C2/c BeP2(110) on F-43m AlSb(110) / r2SCAN+rVV10 with HSE06 band edges / valence offset (film less substrate) -0.393 eV / conduction offset (film less substrate) -0.399 eV
InGaO3(11-20) deposited on CuInS2(101) / r2SCAN+rVV10 with HSE06 band edges / valence offset (film less substrate) -2.17 eV / conduction offset (film less substrate) -0.0637 eV
AlInP2(001) [zincblende (100)] deposited on KMgF3(100) / r2SCAN+rVV10 with HSE06 band edges / valence offset (film less substrate) 4.22 eV / conduction offset (film less substrate) -3.40 eV
I4/mmm Ba2ZrS4(001) on Fm-3m RbBr(100) / r2SCAN+rVV10 with HSE06 band edges / valence offset (film less substrate) 2.19 eV / conduction offset (film less substrate) -1.81 eV
rhombohedral Ga2O3(10-11) deposited on OsSi(100) / r2SCAN+rVV10 with HSE06 band edges / valence offset (film less substrate) -3.53 eV / conduction offset (film less substrate) 0.307 eV
Fd-3m MgIn2S4(100) on I41/amd In2S3(001) / r2SCAN+rVV10 with HSE06 band edges / valence offset (film less substrate) -0.531 eV / conduction offset (film less substrate) 0.264 eV
SrP(10-10) deposited on Lu2O3(110) / r2SCAN+rVV10 with HSE06 band edges / valence offset (film less substrate) 3.45 eV / conduction offset (film less substrate) -1.13 eV
cubic ZrO2(111) deposited on InSb(111)A / r2SCAN+rVV10 with HSE06 band edges / valence offset (film less substrate) -4.22 eV / conduction offset (film less substrate) 0.686 eV